Computed values

Within r²SCANh, BaCd(O2)2 [I41/a] is found to have an E_f of -0.94 eV per atom.